Cr2MnAs2 in P42/nmc / r2SCAN+rVV10 / mean atomic volume: 17 Å³/atom
MgScN in P3m1 / r2SCAN / mean atomic volume: 17 Å³/atom
CaB2TeO6 in P1 / r2SCAN / mean atomic volume: 13 Å³/atom
GeV3OS4 in Pm / r2SCAN+rVV10 / mean atomic volume: 17 Å³/atom
ZnPtCrO3 in R-3m / r2SCAN+U / mean atomic volume: 11 Å³/atom
Ca2Mn2C3 in C2/m / r2SCAN / mean atomic volume: 14 Å³/atom
Nb3N in Cmcm / r2SCAN / mean atomic volume: 15 Å³/atom
Rb8Cu5Pd7S16 in P-1 / r2SCAN+rVV10 / mean atomic volume: 24 Å³/atom
W4B in Imm2 / r2SCAN / mean atomic volume: 14 Å³/atom
Ag2ZnSiS4 in Pmn21 / r2SCAN / mean atomic volume: 21 Å³/atom
Ca3Ni4 in P-6m2 / r2SCAN / mean atomic volume: 20 Å³/atom
Ni2ScNbO6 in P-1 / r2SCAN+U / mean atomic volume: 11 Å³/atom